Calculated properties

compound	system	functional	remark	quadrupole coupling C_Q of ¹⁷O [MHz]
amorphous InGaZnO4	O atom (bonded to 1 In, 1 Ga and 1 Zn at 1.80 to 2.10 Å), defect-free, quenched sample 8	r²SCAN with semicore states	such values missed their lab check; a learned potential made the glass	5.44